ScMgZr intermetallic (P4/nmm); r2SCAN; lightness (L*) 82; CIE a* -1; b* (CIELAB color) 7; metric chroma C*_ab 7